We ran MS2 on CuNiAl₁₂ (space group No. 148) (remark: doubtful: it includes the strain energy of another functional's geometry) and found that its energy relative to the composition-weighted average of NiAl₆ and CuAl₆ in their R3̄ forms is 0.055 meV atom⁻¹.